First-principles data

Task: estimate the r2SCAN result for MnCdSe2 (P-6m2) (SL with (m, n) = (2, 2)) (remark: not the ground state).
Answer: formation energy -0.7 eV per atom

Q: What does rev-vdW-DF2 give for Ag8InSbBi2 (P-4m2) (SL with (m, n) = (1, 1))?
A: The density of states within about 0.4 eV of the Fermi level is 0.355 states/eV per atom.